crystal, system, theory, remark, result
amorphous SiC:H with a hydrogen content of 42 at.% (simulation cell Si₄₀C₄₄H₆₀), "one He atom, at one cell's bottleneck, in a ring of 13 Si and 13 C atoms, centred 1.23 Å from the nearest atom of the undisturbed glass, closest contact He to H 1.78 Å", PBE0-D3(BJ) on r2SCAN+rVV10 geometries, not checked against measurements; the glass is a bond-switching model, "permeation energy barrier ΔE_perm (top of the easiest pathway through the glass, with the free gas as zero) 0.55 eV; migration barrier from the lowest-energy site to the highest saddle point on the most favorable path through the glass 0.57 eV"
glassy MgAl₂O₄, "one Kr atom, at one cell's bottleneck, centred 0.8 Å from the nearest atom of the undisturbed glass, closest contact Kr to Al 2.43 Å", r2SCAN+rVV10, not checked against measurements; a learned potential made the glass; bonds of the glass change; a lower path may be missing, "permeation energy barrier ΔE_perm (top of the easiest pathway through the glass, with the free gas as zero) 5.80 eV; migration barrier from the lowest-energy site to the highest saddle point on the most favorable path through the glass 3.06 eV; ZPE correction to the activation energy of permeation 0.02 eV"
"hydrogenated amorphous silicon, with 10% H (modelled as H12Si108)", "one NH3 molecule, at one cell's bottleneck, in a ring of 16 Si atoms, centred 0.81 Å from the nearest atom of the undisturbed glass, closest contact H to H 1.64 Å", PBE0-D3(BJ) on r2SCAN+rVV10 geometries, "not checked against measurements; a learned potential made the glass; for the intact gas, which may also react with the glass", "permeation energy barrier ΔE_perm (top of the easiest pathway through the glass, with the free gas as zero) 0.93 eV; migration barrier from the lowest-energy site to the highest saddle point on the most favorable path through the glass 2.39 eV"
glassy Sc₂O₃, "one Ne atom, at one cell's bottleneck, in a ring of 5 Sc and 5 O atoms, centred 1.52 Å from the nearest atom of the undisturbed glass, closest contact Ne to Sc 2.18 Å", PBE0-D3(BJ) on r2SCAN+rVV10 geometries, "not checked against measurements; a learned potential made the glass; bonds of the glass change; one of the path's saddles is unconfirmed, so the barrier may be too low; a lower path may be missing", "permeation energy barrier ΔE_perm (top of the easiest pathway through the glass, with the free gas as zero) 3.03 eV; migration barrier from the lowest-energy site to the highest saddle point on the most favorable path through the glass 2.54 eV"